Computed values

L12 NbRu3 (space group Pm-3m, no. 221), -2.4% biaxial strain parallel to (111), zero out-of-plane strain by HSE06 -> density of states N(E) averaged over approximately EF ± 0.2 eV 0.828 states/eV per atom, ⟨vF⟩ 6.400 10⁵ m/s, strain energy per atom 40.69 meV atom⁻¹, average in-plane stress (tensile positive) -20.29 GPa
rhombohedral Sc2Se2Te (space group R-3m, no. 166) by r²SCAN+rVV10 -> atomic volume 26 Å3/atom
cubic TaW2Ru (space group F-43m, no. 216) by LDA (remark: without LO-TO splitting) -> top zone-centre optical mode 195 cm⁻¹
monoclinic BeCuGaSe3 (space group Cm, no. 8) by HSE06 -> lattice constant a 12.77 angstrom, cell parameter along the b axis 3.844 angstrom, c lattice constant 5.506 angstrom, crystal density 5.161 g/cc, average distance from each atom to its closest neighbor 2.286 angstrom, lattice angle β of the conventional cell 115.5 deg
monoclinic Y2SnSe4 (space group C2/m, no. 12) by r2SCAN -> lowest ω_opt(Γ) (< 0 if imaginary) 36.48 cm⁻¹
tetragonal RbAgCaH4 (space group I4mm, no. 107) by GW (G₀W₀@HSE06) -> calculated min. direct gap 4.097 eV
rhombohedral BaB2PbO6 (space group R-3, no. 148) by MACE-MPA-0 (machine-learned potential) -> lowest ω_opt(Γ) (< 0 if imaginary) 67.46 cm⁻¹
cubic CuPd2Sn (space group Fm-3m, no. 225) by PBEsol (remark: without LO-TO splitting) -> top zone-centre optical mode 183 cm⁻¹
Cu2CdGeSe2S2 (space group P1) by HSE06 -> lowest ω_opt(Γ) (< 0 if imaginary) 58.60 cm⁻¹
Li2SnO3 (space group Cmmm) by PBEsol -> electron effective mass m* 0.34 m₀
hexagonal LaPdSn (space group P6_3/mmc, no. 194) by r2SCAN (remark: without LO-TO splitting) -> top zone-centre optical mode 170 cm⁻¹
tetragonal K2CaCdP2 (space group P-4m2, no. 115) by PBEsol (remark: without LO-TO splitting) -> top zone-centre optical mode 293 cm⁻¹
Pb2CdSnTe4 (space group P4mm) by optPBE-vdW (remark: without LO-TO splitting) -> top zone-centre optical mode 111 cm⁻¹
monoclinic CaZnP (space group C2/m, no. 12), uniaxially strained by +3% along [010], zero transverse strain by r2SCAN -> lowest ω_opt(Γ) (< 0 if imaginary) 119.7 cm⁻¹
rhombohedral Na3InI6 (space group R-3, no. 148) by r2SCAN -> static relative permittivity 8
tetragonal Rb2PtF4Cl2 (space group I4/mmm, no. 139) by r2SCAN (remark: doubtful) -> direction-averaged hole mass mh (harmonic mean) 2.273 m₀
Pd5Ge (space group C2/m) by r2SCAN -> density of states N(E) averaged over approximately EF ± 0.2 eV 0.555 states/eV per atom
tetragonal Fr2NaH3 (space group I4/mmm, no. 139) by LDA+SOC -> atomic volume 24 Å3/atom
trigonal MnHfN2 (space group P3m1, no. 156), in the unit cell of ZnHfN2 by SevenNet-0 (machine-learned potential) -> lowest ω_opt(Γ) (< 0 if imaginary) 100.7 cm⁻¹
tetragonal Mg3Cu2Tl (space group P4/mmm, no. 123) by TM (remark: doubtful: the cell isn't fully relaxed) -> heat of formation 0.0 eV atom⁻¹
tetragonal AgCuCdSnSe4 (space group I-4, no. 82) by PBEsol -> bulk modulus K 58 GPa
RbNaTeI6 (space group P312) by PBEsol+D4 (remark: doubtful) -> direction-averaged hole mass mh (harmonic mean) 3.342 m₀
CrB-type YGe (space group Cmcm), +1.6% biaxial strain in the (001) plane, other dimensions held by r2SCAN -> average distance from each atom to its closest neighbor 2.852 angstrom, shortest Ge–X distance (X in the first shell) 2.706 angstrom, largest Ge–ligand distance in the first coordination shell 3.261 angstrom
tetragonal Pt8Ni2ZnHg (space group I4/mmm, no. 139) by HISS -> atomic volume 15 Å3/atom